First-principles data

When a Ga atom (bonded to 4 O at 1.83 to 1.88 Å) in amorphous InGaO_x (In/Ga = 1/2) (pristine structure from quench run 7) is calculated with LAK on r²SCAN geometries (remark: such values missed their lab check; a learned potential made the glass), the gallium-71 quadrupolar coupling C_Q is 23.2 MHz.
When the band of the Si-H stretch of SiH2 bonded to Cl and Ge (2 modes per cell) at the reacting site after the step SiH3Cl(g) → SiH2Cl* + H* (at the two atoms of one dimer (bare Si and bare Ge)) on bare Si(001)-2×1 (A$_{cell}$ = 2.4 nm²) is calculated with r²SCAN+rVV10 (remark: the product may have lower forms), the d$_{avg}$ of the bonds involved in the stretching mode is 1.482 Å and the k$_{∥}$ (Cartesian, interatomic, along the bond) is 17.0 eV/Å².
When an In dopant on a Zr site in zirconium carbide (ZrC) (space group Fm$\bar{3}$m) is calculated with r2SCAN, the Bader charge on In is 1.33 e, the μ(In) is 0 μB, the defect relaxation volume is 2.1 Å^3 and the minimum In-C distance is 2.43 Å.
When a Zn dopant on an Al site neighboring an interstitial Cu atom in sapphire (alumina) (charge +1, spin 1/2, about C1 symmetry, nucleus: Cu with 6 O at 1.95 to 2.09 Å, 1 Zn at 2.18 Å and 1 Al at 2.28 Å, part of the defect and with the most spin) is calculated with HSE06 (remark: transition-metal guests' couplings missed their lab check; much of the isotropic part may be the PAW potential's error; the orbital term is left out, and may be large), the ⁶³Cu principal hyperfine coupling constant (smallest in magnitude) is 44.7 MHz, the middle-magnitude principal ⁶³Cu HFCC is -61.8 MHz, the ⁶³Cu hyperfine A-tensor eigenvalue with the largest absolute value is -840 MHz and the core-shell contribution to the ⁶³Cu isotropic HFCC is -215 MHz.